First-principles data

1. InAlP₂ (space group P4̄m2), Liᵢ: DD-RSH-CAM d_min(Li–P), q = +1 2.40 Å